Computed values

compound, symmetry, system, method, remark, result
pristine GaN(10-10), -, "surface Ga atom (bonded to 3 N, and to O of the adsorbate; level with the adsorbate-free surface's top heavy atom) beside intact adsorbed O3, adsorption density 1.01 nm⁻²", r2SCAN+rVV10, "at best metastable, as a reacted form is lower", min. Ga-N bond distance 1.91 angstrom; longest Ga-N bond distance 1.98 angstrom; d(Ga–O_ads) 1.85 angstrom
IrSi, Pnma, "free-standing 1.05 nm diameter [010] nanowire, 20 atoms per repeat, as Ir10Si10", PBEsol on rescaled r2SCAN geometries, "functionals differ widely on its moments; its moments gain little, and may vanish with more k-points", largest local magnetic moment on any atom 0.00 μB
beta-Si3N4, -, "Cd_Si, charge -1, spin 1/2, about Cs symmetry, nucleus: Si with 4 N at 1.73 to 1.74 Å, 3.3 Å from the atom with the most spin, mean of 2 alike", hybrid DFT (HSE06), the isotropic part lacks core polarization, weakest principal silicon-29 hyperfine coupling 1.66 MHz; median-magnitude eigenvalue of A(²⁹Si) 3.02 MHz; ²⁹Si principal hyperfine coupling constant of largest magnitude 3.11 MHz
dissociation of SiH2I2* into SiH2I* and I* on the Si-terminated (112) surface of tetragonal WSi2 precovered with 14.5 Si/nm², -, cell cross-section 1.24 nm^2, optB88-vdW//rev-vdW-DF2, "the same calculation in rev-vdW-DF2 missed its lab check on clean surfaces' barriers; the barrier may be far too high, as the path may not begin at the reactant's lowest pose; the search may have missed a lower arrangement of the layer", "transition-state energy referenced to the vapor-phase reactant -0.56 eV; TS energy shift, covered minus clean surface, gas-referenced -0.07 eV"
a shorted capacitor of polar (Pca21) HfO2 (001) between Mo(110) electrodes, -, "8 cation planes thick, bcc Mo strained to fit the film, abrupt single-domain model, polarization counted from cubic fluorite, with 1/2 N added for each outermost cation at its top interface, at the bottom electrode", r2SCAN+rVV10, this method missed its lab check; includes any change in the interface's bonding, electron barrier change ΔΦ_n upon polarization switching (away from the electrode minus toward it) -0.47 eV; eff. screening length -0.037 angstrom
sapphire (Al2O3), -, "Ge_Al-La_Al, lowest formation energy configuration for each q", DFT (r2SCAN), one charge would lose its carrier to a band; not checked against measurements, "transition level ε(2+/+) measured from the VBM -0.05 eV; d(E_T − E_V)/dp, +2/+1 level -3 meV/GPa; pressure coefficient of E_C − ε(+2/+1) 52 meV/GPa"
monoclinic HfO2, P21/c, "interstitial Fe, net spin 4 μB at charge +2 and 3 μB at charge +1", hybrid DFT (HSE06), "the host also self-traps holes; such barriers missed their lab check, and real ones can be far lower", "classical h⁺ capture barrier (CCD curve crossing, q_initial = +1) 1.69 eV; nonradiative hole capture barrier in the Marcus approximation, charge state +1 before capture 1.71 eV"
reaction Ru(CH2CHCHCH2)(PhEt)* → Ru(CH2CHCHCH)(PhEt)* + H* on Ru(0001) precovered with 0.6 PhEt per nm², -, "1.59 nm² cell, PhEt: ethylbenzene", rev-vdW-DF2, this method missed its lab check on clean surfaces' barriers; a bond is so stretched that an adsorbate may be little more than its pieces, "E_TS − E_IS, with the adsorbed reactant as initial state 0.21 eV"